[r²SCAN+rVV10] Ac3AsS5Cl2 (Cc): volume = 27.1 Å³ per atom